compound & space group & theory & ⟨mh*⟩ [m_e] \\
\hline
YAlCO & P63mc, No. 186 & r2SCAN, without spin-orbit coupling, averaged at 300 K, over all directions & 0.97 \\